## YNi2P2(100) surface (space group I4/mmm, #139), 3.8 Å film
PBEsol results
surface energy: 1.7 J/m^2

## β-tin(100) surface, 8.9 Å film
PET-OMat-S (machine-learned potential) results
surface energy: 0.4 J/m^2
experiment: Sn (I41/amd): mean surface energy = 0.68 J/m² (polycrystal)

## BaSrCuO2Br(11-20) surface (space group R3m, #160), 6.1 Å film
PBE results
surface energy: 0.5 J/m^2

## magnesium stannide (Mg2Sn) (space group P-62m, #189), (10-10) surface plane, 14.6 Å film
PET-MAD-S 1.6 (machine-learned potential) results
surface energy: 0.6 J/m^2

## InAl2AsSb2(100) surface (space group I-4m2, #119), 6.4 Å film
LDA results
surface energy: 0.7 J/m^2

## PdNiGe(001) surface (space group P4/nmm, #129), 6.3 Å film
PBE results
surface energy: 1.0 J/m^2

## YScN2(110) surface (space group P4/mmm, #123), 7.1 Å film
PET-OMat-S (machine-learned potential) results
surface energy: 1.0 J/m^2

## PtPdSi2(100) surface (space group Pmn21, #31), 3.6 Å film
PET-OMAD-S (machine-learned potential) results
surface energy: 1.4 J/m^2

## W2Mo5(110) surface (space group C2/m, #12), 13.0 Å film
PBE results
surface energy: 3.1 J/m^2

## TlBi2(11-20) surface (space group P6/mmm, #191), 5.8 Å film
PBE results
surface energy: 0.2 J/m^2

## hcp Mg (space group P63/mmc), (10-10) surface, 16.5 Å film
PBE+D3(BJ) results
remark: doubtful: it includes the strain energy of another functional's geometry
surface energy: 0.9 J/m^2
experiment: Mg (P63/mmc): mean surface energy = 0.79 J/m²

## face-centered cubic metallic lead(001) surface, 12.3 Å film
PET-MAD-S 1.6 (machine-learned potential) results
surface energy: 0.4 J/m^2
experiment: Pb (fcc, Fm-3m): mean surface energy = 0.56 J/m²

## MnP-type NiSi (space group Pnma), (001) surface, 11.2 Å film
SevenNet-l3i5 (machine-learned potential) results
surface energy: 1.7 J/m^2

## WMoSi4(100) surface (space group C2/m, #12), 3.9 Å film
PET-OMat-S (machine-learned potential) results
surface energy: 2.2 J/m^2

## osmium diantimonide (OsSb2) (space group Pnnm, #58), (100) surface plane, 11.9 Å film
PBEsol results
surface energy: 2.1 J/m^2

## CoFe(100) surface (space group Cmmm, #65), 8.4 Å film
PBEsol results
surface energy: 2.9 J/m^2

## Fe2PtNi(110) surface (space group Pmmm, #47), 6.3 Å film
PBEsol results
surface energy: 2.2 J/m^2

## LiAlH4 (space group P-43m), (110) surface, 11.3 Å film
AM05 results
remark: doubtful: it includes the strain energy of another functional's geometry
surface energy: 0.1 J/m^2

## zinc-blende gallium(III) arsenide(110) surface (space group F-43m, #216), 22.4 Å film
bond-order (force field) results
surface energy: 1.1 J/m^2
experiment: surface energy = 0.76 J/m² ((110) face, fracture surface energy)

## ilmenite CdSnO3 (space group R-3), (11-20) surface, 5.5 Å film
r²SCAN results
remark: doubtful: it includes the strain energy of another functional's geometry
surface energy: 1.2 J/m^2

## breithauptite (nickel antimonide), (10-10) surface plane, 13.7 Å film
PBEsol results
remark: doubtful: it includes the strain energy of another functional's geometry
surface energy: 1.0 J/m^2

## TiCuSb (space group P63/mmc), (10-10) surface, 7.8 Å film
PBE results
surface energy: 0.7 J/m^2

## RbNaF2(110) surface (space group P4/mmm, #123), 7.9 Å film
PET-MAD-S 1.6 (machine-learned potential) results
surface energy: 0.0 J/m^2

## RbInTe2(101) surface (space group I4/mcm, #140), 11.3 Å film
r²SCAN results
surface energy: 0.3 J/m^2

## Ni3Al4(001) surface (space group C2/m, #12), 13.6 Å film
vdW-DF-cx results
remark: doubtful: it includes the strain energy of another functional's geometry
surface energy: 1.8 J/m^2

## ScNbC2(11-20) surface (space group R-3m, #166), 6.3 Å film
PET-OMAD-S (machine-learned potential) results
surface energy: 3.0 J/m^2

## B2 MnRh(110) surface, 12.5 Å film
LDA results
surface energy: 2.4 J/m^2

## In2GaAl2As5 (space group R3m), (11-20) surface, 4.1 Å film
PBEsol results
surface energy: 0.5 J/m^2

## WAs(110) surface (space group I41md, #109), 4.7 Å film
LDA results
surface energy: 1.4 J/m^2

## MoFe2B4(001) surface (space group Immm, #71), 12.5 Å film
optB86b-vdW results
remark: doubtful: it includes the strain energy of another functional's geometry
surface energy: 2.8 J/m^2

## α-MoSi2 (space group I4/mmm), (001) surface, 11.7 Å film
LDA results
remark: doubtful: it includes the strain energy of another functional's geometry
surface energy: 2.7 J/m^2

## W3Mo2Si10 (space group C2/m), (100) surface, 8.3 Å film
rVV10 results
remark: doubtful: it includes the strain energy of another functional's geometry
surface energy: 2.5 J/m^2